Computed values

Mg(NO₃)₂·2H₂O (P2₁/c, #14); r²SCAN+rVV10; computed energy band gap: 4.03 eV